DFT results

DFT (r2SCAN) run on ZB GaAs, O_i, q = -2 (remark: such values missed their lab check, which had only other elements; one k-point can split like atoms by about 0.3 eV) finished: initial-state Ga 2p binding-energy shift from the perfect crystal (mean over 4 atoms 2.1 Å from the defect's centre) = -0.77 eV, initial-state Ga 2p binding-energy shift from the perfect crystal (mean over 5 atoms 4.8 Å from the defect's centre) = -0.43 eV
DFT (r2SCAN) run on wurtzite GaN in P63mc, interstitial O, charge -2 (remark: such values missed their lab check, which had only other elements) finished: initial-state Ga 2p binding-energy shift from the perfect crystal (mean over 3 atoms 1.9 Å from the defect's centre) = -1.40 eV, initial-state Ga 2p binding-energy shift from the perfect crystal (mean over 3 atoms 2.5 Å from the defect's centre) = -0.83 eV, initial-state Ga 2p binding-energy shift from the perfect crystal (mean over 3 atoms 3.8 Å from the defect's centre) = -0.81 eV
DFT (r2SCAN) run on monoclinic Ga2O3, Si_Ga–O_i center, charge state -1, at the Ga site coordinated by 4 O at 1.84–1.87 Å (remark: such values missed their lab check, which had only other elements) finished: initial-state Ga 2p binding-energy shift from the perfect crystal (one atom 2.2 Å from the defect's centre) = -0.73 eV, initial-state Ga 2p binding-energy shift from the perfect crystal (one atom 2.3 Å from the defect's centre) = -0.26 eV, initial-state Ga 2p binding-energy shift from the perfect crystal (one atom 3.0 Å from the defect's centre) = -0.16 eV, initial-state Ga 2p binding-energy shift from the perfect crystal (one atom 3.5 Å from the defect's centre) = -0.20 eV, initial-state Ga 2p binding-energy shift from the perfect crystal (one atom 3.7 Å from the defect's centre) = -0.20 eV, initial-state Ga 2p binding-energy shift from the perfect crystal (one atom 3.8 Å from the defect's centre) = -0.11 eV